Computed values

When Sc3NbFe2Si4 (Cm) is calculated with r2SCAN, the density is 4.76 g/cm³, the formation energy ΔEcp relative to the most competing phases is 52 meV per atom, the atomisation energy per atom is 5.31 eV per atom and the DOS at EF is 0.51 per eV per atom.
We ran r²SCAN+rVV10 on SnP3 (R-3m) and found that its density is 4.21 g/cm³, its formation energy ΔEcp relative to the most competing phases is 5 meV per atom, its atomisation energy per atom is 3.57 eV per atom and its DOS at EF is 0.22 per eV per atom. When it is measured, the density is 4.1 g/cm³ (273 K).
We ran r²SCAN+D4 on (H3O)IO3 (R3c) and found that its density is 3.87 g/cm³ and its formation energy ΔEcp relative to the most competing phases is 7 meV per atom.
We ran r2SCAN on Co8N (Fm-3m) and found that its density is 8.75 g/cm³, its formation energy ΔEcp relative to the most competing phases is 86 meV per atom, its atomisation energy per atom is 4.65 eV per atom and its DOS at EF is 0.77 per eV per atom.
When NaLu2PS2 (R-3m) is calculated with r²SCAN+rVV10, the density is 6.03 g/cm³, the formation energy ΔEcp relative to the most competing phases is 44 meV per atom and the atomisation energy per atom is 5.31 eV per atom.
When YCo4Ni (P-6m2) is calculated with r2SCAN, the density is 7.75 g/cm³, the formation energy ΔEcp relative to the most competing phases is 44 meV per atom, the atomisation energy per atom is 4.72 eV per atom and the DOS at EF is 0.62 per eV per atom.
We ran r2SCAN on Re3AsS3 (R-3) and found that its density is 9.07 g/cm³ and its atomisation energy per atom is 5.35 eV per atom.
We ran PBE on MgHfN2 (R-3m) and found that its density is 8.39 g/cm³, its formation energy ΔEcp relative to the most competing phases is 11 meV per atom and its atomisation energy per atom is 6.02 eV per atom.
When BaSm2CoO5 (Immm) is calculated with PBE, the density is 7.29 g/cm³, the formation energy ΔEcp relative to the most competing phases is 57 meV per atom and the DOS at EF is 0.25 per eV per atom.
When TmYb2NbO6 (P21/c) is calculated with PBE, the density is 8.93 g/cm³ and the formation energy ΔEcp relative to the most competing phases is -9 meV per atom.
We ran r2SCAN on Mn3AlC (Pm-3m) (no spin) and found that its density is 6.43 g/cm³, its atomisation energy per atom is 4.01 eV per atom and its DOS at EF is 1.82 per eV per atom.
When shandite-type Co3Sn2S2 is calculated with r2SCAN, the density is 7.36 g/cm³, the atomisation energy per atom is 4.09 eV per atom and the DOS at EF is 0.25 per eV per atom. Experimentally, it has a density of 7.29 g/cm³ (rhombohedral, 123 K, calculated from X-ray cell).